Computed values

r2SCAN with half a core hole run on InGaZnO4 (amorphous, low density, 4.75 g/cm³), O atom (neighbours Ga at 1.85 Å (which has 4 O), Ga at 1.86 Å (4 O), Ga at 1.97 Å (4 O)), defect-free, melt-quenched sample 8, broadened by 1 eV, energy scale aligned to the experimental peak of ZnO (remark: such values missed their lab check; a learned potential made the glass) finished: O K-edge XANES onset energy at σ = 0.25 Mb = 533.03 eV, center of mass of the O K-edge XAS spectrum between 528 and 548 eV = 539.20 eV, 1st peak energy in O K-XANES (of 2 peaks) = 535.4 eV, O K-edge absorption peak energy (2nd of 2 peaks) = 540.5 eV
r2SCAN with half a core hole run on non-crystalline In–Ga–Zn oxide with [In]:[Ga]:[Zn] = 3:2:1, O atom (neighbours Ga at 1.82 Å (which has 4 O), Zn at 1.97 Å (5 O), In at 2.13 Å (6 O)), defect-free, melt-quenched sample 2, broadened by 1 eV, energy scale aligned to the experimental peak of ZnO (remark: such values missed their lab check; a learned potential made the glass) finished: O K-edge XANES onset energy at σ = 0.25 Mb = 532.21 eV, center of mass of the O K-edge XAS spectrum between 528 and 548 eV = 538.71 eV, 1st peak energy in O K-XANES (of 2 peaks) = 535.6 eV, O K-edge absorption peak energy (2nd of 2 peaks) = 538.2 eV